{"compound": "NaYZnN2", "space_group": "I4mm", "system": "Au substituting for Zn, 1 in 5", "method": "GGA-PBE", "calculated maximum bandgap in the neighbourhood of the Fermi energy [eV]": 0.765, "calculated HOMO-LUMO energy gap ΔEHL [eV]": 0.000}